First-principles data

HSE06 run on Sn3U (#123), +1.5% isotropic strain within the (110) plane (remark: doubtful: the result may have an error that comes from the set-up or the analysis) finished: largest spin moment on one atom = 2.530 μB
PET-OMAD-S (machine-learned potential) run on ordered PbS0.25Se0.75 (#65) finished: lowest optical phonon at the zone centre (negative if imaginary) = 25.58 cm⁻¹
LDA run on Ag3Co3W2 (#38), shear strain of +2.25% between the [100] and [001] directions finished: density of states within about 0.2 eV of the Fermi level = 1.030 states/eV per atom
HSE06+D3 run on C28H30O2S2 (#2), pressurized to 4 GPa finished: longest distance from O to its first shell of neighbours = 1.215 Å, change in volume = -17.71 %
r2SCAN run on Ag8V (#139), lattice parameters set to VPt8 values finished: net moment = 0.4 μB per atom
r2SCAN run on Ta2Ru (C2/m), -2.4% uniaxial strain along [100] finished: density of states within about 0.2 eV of the Fermi level = 0.662 states/eV per atom, energy relative to the unstrained cell = 6.050 meV/atom, uniaxial stress, positive in tension = -4.979 GPa
PET-OMat-S (machine-learned potential) run on Pt5Fe (#12) finished: shear modulus (Hill average) = 69.53 GPa, Young's modulus (Hill average) = 183.1 GPa, Poisson's ratio (Hill average) = 0.316, longitudinal speed of sound in a polycrystal = 3.707 km/s, transverse speed of sound in a polycrystal = 1.921 km/s, elastic Debye temperature = 258.7 K
r2SCAN run on In2IrCa (#63) finished: lattice constant a = 4.255 Å, lattice constant b = 10.52 Å, lattice constant c = 8.032 Å, density = 8.534 g/cm³, mean distance to the nearest neighbour = 2.820 Å
rVV10 run on C2F3N (#14), pressurized to 1.5 GPa finished: volume = 13 Å³ per atom
HSE06 run on Tl3SeO3F3 (#160) finished: volume = 18 Å³ per atom
optB88-vdW run on Rh3IrCaSr (#160), +3% isotropic strain within the (11-20) plane finished: density of states within about 0.2 eV of the Fermi level = 1.128 states/eV per atom
r2SCAN run on ZnMg5 (#38) finished: volume = 21 Å³ per atom